First-principles data

According to r²SCAN on r²SCAN+rVV10 geometries, 2H-MoSe2 (P63/mmc) with F on 2.08% of the Se sites (6.7×10²⁰ cm⁻³) (bulk layered crystal, periodic array of neutral dopants, at the undoped r2SCAN+rVV10 lattice, site symmetry m, no spin-orbit coupling) (remark: not checked against measurements; another form is close in energy, and other methods may prefer it) has a F character of the CBM of 0.9 % and an exchange splitting of the conduction band minimum (minority minus majority spin) of 0.006 eV.